bare AlN(10-10), F atom (bonded to Al of the surface) of reacted hexafluoroacetylacetone (enol) (split into C5H2F5O2 (on Al and N) and F (on Al)), coverage 1.08 per nm²; r2SCAN ΔSCF on r2SCAN+rVV10 geometries (remark: not checked against measurements; other products may be lower); core-level F 1s binding-energy shift (relative to F bonded to C in gaseous Hhfac, F-C 1.35 Å): -5.70 eV; initial-state part of the F 1s shift (relative to F bonded to C in gaseous Hhfac, F-C 1.35 Å): -4.26 eV; final-state (screening) part of the F 1s shift (relative to F bonded to C in gaseous Hhfac, F-C 1.35 Å): -1.44 eV
Si(111)–CH$_{3}$ (one Si–CH$_{3}$ bond on each surface Si), F atom (bonded to C of the surface) of reacted XeF2 (split into Xe (with no bond to the surface), CH3F (with CH3 from the slab, with no bond to the surface) and F (on Si)), coverage 0.87 × 10¹⁴ cm⁻²; r2SCAN ΔSCF on r2SCAN+rVV10 geometries (remark: not checked against measurements; other products may be lower); F 1s binding energy minus that of F bonded to Xe in gaseous XeF$_{2}$: 0.01 eV; initial-state contribution to the F 1s core-level shift relative to F bonded to Xe in gas-phase XeF$_{2}$: -0.13 eV; electronic relaxation part of the fluorine 1s XPS shift, referenced to F attached to Xe in XeF$_{2}$ vapour: 0.14 eV